amorphous SiO2 with a surface F coverage of 4.1 nm⁻², etch step (*O)2SiF2 + H(g) → (*O)SiF2• + *OH (H• breaking the Si-O back bond, from the O side), initial-state bond distances from one Si at the site: 1.56 and 1.58 Å to F, 1.60 and 1.61 Å to O, with the 1.61 Å bond breaking, surface cell of 1.45 nm² by r2SCAN+rVV10 (remark: not checked against measurements; one patch of a glass that a learned potential made; one site of one small amorphous model; the surface is metastable, as it has a lower form) => adsorption energy before reaction (negative if bound) -0.03 eV
Ge(111):H, reaction SiH3CH3(g) + H* → SiH2CH3* + H2(g) (exchange with a surface group; the two bonds swap partners) at a surface Ge atom, slab model with a 1.25 nm² lateral cell by HSE06-D3(BJ)//r2SCAN+rVV10 (remark: not checked against measurements) => adsorption energy before reaction (negative if bound) -0.27 eV, reaction energy (from the separated reactants to the separated products) -0.48 eV, reaction energy (from the separated reactants to the adsorbed products, before desorption) -0.53 eV, desorption energy of the gaseous product 0.06 eV
Si(100)-(2×1), with one H on each dimer atom, reaction Si-H* + Zr(MeCp)2Me(OMe) → Si-Zr(MeCp)2(OMe)* + CH4 (ligand exchange on a hydrogen-ended surface), 1.18 nm² cell by HSE06-D3(BJ)//r2SCAN+rVV10 (remark: not checked against measurements) => adsorption energy before reaction (negative if bound) -0.82 eV, reaction energy (from the separated reactants to the separated products) -1.13 eV, reaction energy (from the separated reactants to the separated products, at the best site found) -1.64 eV, reaction energy (from the separated reactants to the adsorbed products, before desorption) -1.29 eV, desorption energy of the gaseous product 0.16 eV
hydroxylated monoclinic HfO2(-111), with 2.3 terminal OH and 2.3 bridging OH per nm², reaction O-H* + Ni(iPr-amd)2 → O-Ni(iPr-amd)* + HiPr-amd (first ligand exchange; iPr-amd = N,N'-diisopropylacetamidinato), 1.31 nm² cell by RPBE//r2SCAN+rVV10 (remark: not checked against measurements; crowded by its periodic images) => adsorption energy before reaction (negative if bound) 1.75 eV